compound, system, method, remark, most stable charge state over the full Si bandgap [e]
V_O close to the interface in SiO2/Si(001) model 3, "at a depth of 2.7 Å in amorphous SiO2 from interface 1, 2-fold coordinated by Si", r2SCAN meta-GGA, one site in one model; shallow levels aren't counted, 0.00
O-vacancy defect near the interface between Si4O5N2 and Si(001), "at a depth of 4.3 Å in amorphous Si4O5N2 from interface 1, 2-fold coordinated by Si", TASK, one site in one model; shallow levels aren't counted, 0.00